Compound  Symmetry  Case  Theory  Remark  Result
cubic diamond (C)  -  point defect Y_{C}, net spin moment: 1 μB for charge 0, 0 μB for charge -1  DD-r²SCAN  such values missed their lab check  E(q = 0, R_eq of q = -1) − E(q = 0, R_eq of q = 0) 0.38 eV; Huang–Rhys factor for lattice relaxation after the charge-state change -1 → 0, evaluated in charge state 0 14; effective mode energy in charge state 0, one-dimensional 0/-1 configuration coordinate 28 meV; E(q = -1, R_eq of q = 0) − E(q = -1, R_eq of q = -1) 0.43 eV; Huang–Rhys factor for lattice relaxation after the charge-state change 0 → -1, evaluated in charge state -1 23; effective mode energy in charge state -1, one-dimensional 0/-1 configuration coordinate 18 meV
α-Al2O3  R-3c  Si on Al's site next to interstitial H, net spin 1 μB at charge +1 and 0 μB at charge 0, in a metastable form at charge 0  DFT-HSE06  one charge is never the lowest (negative U); such values missed their lab check  E(q = +1, R_eq of q = 0) − E(q = +1, R_eq of q = +1) 2.44 eV; Huang–Rhys factor for lattice relaxation after the charge-state change 0 → +1, evaluated in charge state +1 42; effective mode energy in charge state +1, one-dimensional +1/0 configuration coordinate 53 meV; E(q = 0, R_eq of q = +1) − E(q = 0, R_eq of q = 0) 2.38 eV; Huang–Rhys factor for lattice relaxation after the charge-state change +1 → 0, evaluated in charge state 0 40; effective mode energy in charge state 0, one-dimensional +1/0 configuration coordinate 54 meV
rocksalt MgO  -  point defect Hg_{Mg}, net spin moment: 1 μB for charge +1, 0 μB for charge 0  DD-r²SCAN  such values missed their lab check  E(q = +1, R_eq of q = 0) − E(q = +1, R_eq of q = +1) 1.09 eV; Huang–Rhys factor for lattice relaxation after the charge-state change 0 → +1, evaluated in charge state +1 16; effective mode energy in charge state +1, one-dimensional +1/0 configuration coordinate 58 meV; E(q = 0, R_eq of q = +1) − E(q = 0, R_eq of q = 0) 1.25 eV; Huang–Rhys factor for lattice relaxation after the charge-state change +1 → 0, evaluated in charge state 0 18; effective mode energy in charge state 0, one-dimensional +1/0 configuration coordinate 62 meV
β-Ga2O3  C2/m  P on O's site, on the O site with 3 Ga neighbours at a mean 1.91 Å, net spin 0 μB at charge +3 and 1 μB at charge +2, in a metastable form at charge +3  DD-r²SCAN  it has rearranged away from the named sites; a lower electronic state was found; one charge is never the lowest (negative U); from an extrapolated curve; such values missed their lab check  E(q = +2, R_eq of q = +3) − E(q = +2, R_eq of q = +2) 2.21 eV